Calculated properties

- orthorhombic ordered In0.5Al0.5N (space group Pmc2_1, no. 26), biaxial ε_∥ = +1.6%, (001) plane: DFT-PBE energy relative to the unstrained cell 6.346 meV/atom, mean in-plane stress, positive in tension 4.849 GPa